Simulation summary

At the harmonic transition-state theory on rev-vdW-DF2 level, the reaction SiH2I2* → SiH2I* + I* on Si-terminated PtSi(011) (axes b < a < c) precovered with 4.4 PF3 per nm² (surface cell area 1.58 nm²) (remark: this method missed its lab check on clean surfaces' barriers; the layer has a lower arrangement that the search missed; the surface itself rearranges; the layer rearranges into a higher form than its reference, and a lower one may exist; the search may have missed a lower arrangement of the layer) shows a log10 of the forward rate constant in s⁻¹ (200 °C) of 5.8, a log10 of the forward rate constant in s⁻¹ (300 °C) of 6.9 and a log10 of the forward rate constant in s⁻¹ (400 °C) of 7.7.

According to harmonic transition-state theory on optB88-vdW//rev-vdW-DF2, the reaction Ir(EtCp)(cod)* → Ir(EtCp)* + cod* on Ir(111) precovered with 5.6 CO per nm² (1.61 nm² cell, cod: 1,5-cyclooctadiene) (remark: the same calculation in rev-vdW-DF2 missed its lab check on clean surfaces' barriers; the barrier may be too high, as the path starts above the reactants' lowest state; DFT didn't follow the whole path; may be too fast, as any rise to the separated fragments isn't counted) has a log10 of the forward rate constant in s⁻¹ (200 °C) of -10.3, a log10 of the forward rate constant in s⁻¹ (300 °C) of -6.3, a log10 of the forward rate constant in s⁻¹ (400 °C) of -3.4 and a log10 of the reaction probability per collision from the gas (300 °C, if the layer doesn't block it) of -10.5.

According to harmonic transition-state theory on optB88-vdW//rev-vdW-DF2, the dissociation step *Ru(CH3)F4 → *RuF4 + *CH3 on the (110) facet of RuAl terminated by both Al and Ru (remark: the same calculation in rev-vdW-DF2 missed its lab check on barriers; the barrier may be far too high, as the top wasn't joined to the reactant; no saddle, as the path falls straight to the products) has a log10 of the forward rate constant in s⁻¹ (200 °C) of 5.8, a log10 of the forward rate constant in s⁻¹ (300 °C) of 6.9, a log10 of the forward rate constant in s⁻¹ (400 °C) of 7.7 and a log10 of the backward rate constant in s⁻¹ (300 °C, per site at unit coverages) of 3.8.

According to harmonic transition-state theory on optB88-vdW//rev-vdW-DF2, the reaction CH3CNCH2* → CH3CN* + CH2* on Ni/Si-terminated NiSi(010) (axes b < a < c) (remark: the same calculation in rev-vdW-DF2 missed its lab check on barriers) has a log10 of the forward rate constant in s⁻¹ (200 °C) of 3.6, a log10 of the forward rate constant in s⁻¹ (300 °C) of 5.5, a log10 of the forward rate constant in s⁻¹ (400 °C) of 6.8 and a log10 of the backward rate constant in s⁻¹ (300 °C, per site at unit coverages) of -0.5.

At the harmonic transition-state theory on optB88-vdW//rev-vdW-DF2 level, the dissociation step *SiH3SiHSiH2 → *SiH3SiH + *SiH2 on the (110) facet of CoSi2 terminated by both Co and Si (remark: the same calculation in rev-vdW-DF2 missed its lab check on barriers; the saddle has no imaginary mode on a rigid slab; the barrier may be too low, as DFT didn't follow the whole path) shows a log10 of the forward rate constant in s⁻¹ (200 °C) of 10.7, a log10 of the forward rate constant in s⁻¹ (300 °C) of 11.1, a log10 of the forward rate constant in s⁻¹ (400 °C) of 11.4 and a log10 of the backward rate constant in s⁻¹ (300 °C, per site at unit coverages) of 7.3.

According to harmonic transition-state theory on optB88-vdW//rev-vdW-DF2, the reaction Rh(MeCp)(chd)* + O* → Rh(chd)* + cyclo[C(CH3)(O)CHCHCHCH]* on Rh(211) (chd: 1,3-cyclohexadiene) (remark: the same calculation in rev-vdW-DF2 missed its lab check on barriers; an adsorbate's ring lies on the surface, and has nearly left its metal; the barrier may be too low, as DFT didn't follow the whole path; only an estimate, as no saddle converged) has a log10 of the forward rate constant in s⁻¹ (200 °C, per site at unit coverages) of 0.3, a log10 of the forward rate constant in s⁻¹ (300 °C, per site at unit coverages) of 2.5 and a log10 of the forward rate constant in s⁻¹ (400 °C, per site at unit coverages) of 4.1.

At the harmonic transition-state theory on r2SCAN+rVV10//rev-vdW-DF2 level, the reaction Ru(cymene)(tmm)* → Ru(tmm)* + cymene* on Ru(0001) precovered with 5.0 H per nm² (1.59 nm² cell, cymene: p-cymene, tmm: trimethylenemethane) (remark: the same calculation in rev-vdW-DF2 missed its lab check on clean surfaces' barriers; the search may have missed a lower arrangement of the layer; the saddle is mainly another motion than the bond's breaking; may be too fast, as any rise to the separated fragments isn't counted) shows a log10 of the forward rate constant in s⁻¹ (200 °C) of 3.7, a log10 of the forward rate constant in s⁻¹ (300 °C) of 5.3 and a log10 of the forward rate constant in s⁻¹ (400 °C) of 6.3.

According to harmonic transition-state theory on optB88-vdW//rev-vdW-DF2, the reaction CO* → C* + O* on Mo(110) precovered with 2.3 acac per nm² (1.75 nm² cell, acac: acetylacetonate) (remark: the same calculation in rev-vdW-DF2 missed its lab check on clean surfaces' barriers; the layer has a lower arrangement that the search missed) has a log10 of the forward rate constant in s⁻¹ (200 °C) of 4.7, a log10 of the forward rate constant in s⁻¹ (300 °C) of 5.9, a log10 of the forward rate constant in s⁻¹ (400 °C) of 6.8 and a log10 of the backward rate constant in s⁻¹ (300 °C, per site at unit coverages) of -8.2.

According to harmonic transition-state theory on rev-vdW-DF2, the reaction tmm* → CH2C(CH)CH2* + H* on Hf/N-terminated HfN(100) (tmm: trimethylenemethane) (remark: this method missed its lab check on barriers) has a log10 of the forward rate constant in s⁻¹ (200 °C) of -2.3, a log10 of the forward rate constant in s⁻¹ (300 °C) of 0.4, a log10 of the forward rate constant in s⁻¹ (400 °C) of 2.2 and a log10 of the backward rate constant in s⁻¹ (300 °C, per site at unit coverages) of 6.3.

According to harmonic transition-state theory on r2SCAN+rVV10//rev-vdW-DF2, the elementary step Ti(CH3)Cl3(ads) + SiI3(ads) → Ti(CH3)Cl2(ads) + SiClI3(ads) on Si-terminated C49 TiSi2(021) (a < c < b axis setting) (remark: the same calculation in rev-vdW-DF2 missed its lab check on barriers; an adsorbed state has a lower form, perhaps behind a barrier; the surface itself rearranges; an adsorbate has partly split; DFT didn't follow the whole path) has a log10 of the forward rate constant in s⁻¹ (200 °C, per site at unit coverages) of 5.7, a log10 of the forward rate constant in s⁻¹ (300 °C, per site at unit coverages) of 6.8 and a log10 of the forward rate constant in s⁻¹ (400 °C, per site at unit coverages) of 7.6.

At the harmonic transition-state theory on optB88-vdW//rev-vdW-DF2 level, the reaction Al(CH3O)I2* → Al(CH3O)I* + I* on Al-terminated D023-ZrAl3(110) (remark: the same calculation in rev-vdW-DF2 missed its lab check on barriers) shows a log10 of the forward rate constant in s⁻¹ (200 °C) of 11.8, a log10 of the forward rate constant in s⁻¹ (300 °C) of 11.9, a log10 of the forward rate constant in s⁻¹ (400 °C) of 12.0, a log10 of the backward rate constant in s⁻¹ (300 °C, per site at unit coverages) of 11.9 and a log10 of the reaction probability per collision from the gas (300 °C) of 0.0.

According to harmonic transition-state theory on rev-vdW-DF2, SiH3N(C(CH3)(NCH(CH3)2))(CH(CH3)2)* decomposition to SiH3* and iPr-amd* on CoSi(100) with Co/Si termination (iPr-amd: N,N'-diisopropylacetamidinate) (remark: this method missed its lab check on barriers; a lower, chelated state may have been missed; a lower path, on which other bonds change too, may exist; it probably has a faster way to split) has a log10 of the forward rate constant in s⁻¹ (200 °C) of -4.6, a log10 of the forward rate constant in s⁻¹ (300 °C) of -1.6 and a log10 of the forward rate constant in s⁻¹ (400 °C) of 0.5.